crystal & space group & case & method & electron affinity [eV] \\
\hline
ordered In0.5Ga0.5Te(11-20) slab & R-3m & 4.2 Å thick & MS2 & 4.8 \\
PbSnS2(100) slab & C2/m & 20.6 Å thick & PBE & 3.7 \\